1. V2MoO8, 2D form, +1% uniaxial strain along a shortest lattice vector: PBE (remark: doubtful) IP 8.39 eV
2. In2AlPSb2 [Imm2, orthorhombic]: PET-OMAD-S (machine-learned potential) (remark: without LO-TO splitting) highest-frequency Γ mode without LO–TO splitting 342 cm⁻¹